DFT (PBEsol) predicts that Hg2MgBe2Se3Te2 in Cm has an electron effective mass m* of 0.09 m0.